We ran DFT-r2SCAN on a Cr contact on CdZnTe₂(110) and found that its interface energy E_int is 2.01 J/m².

When LaZn5 on ZnO(000-1) is calculated with DFT-r2SCAN, the interface energy E_int is -0.97 J/m².

When a CoAl contact on H-terminated diamond(110) is calculated with DFT-r2SCAN, the interface energy E_int is 1.30 J/m².

We ran DFT-r2SCAN on a Nb₃Ga₂ contact on Ge(110) and found that its interface energy E_int is 1.03 J/m².

We ran DFT-r2SCAN on Ba on In2AsP(001) and found that its interface energy E_int is -3.07 J/m².

When RhSi on BeTe(110) is calculated with DFT-r2SCAN, the interface energy E_int is 1.51 J/m².

We ran DFT-r2SCAN on a CaAg contact on ZnSe(001) and found that its interface energy E_int is -1.99 J/m².

When NbB2 on H-terminated diamond(001) is calculated with DFT-r2SCAN, the interface energy E_int is 2.61 J/m².